DFT-PBE run on AuSn2Sb2 in Pban, 2 + 2 superlattice finished: mean bond length at the Sb site for 4-fold coordination = 3.023 Å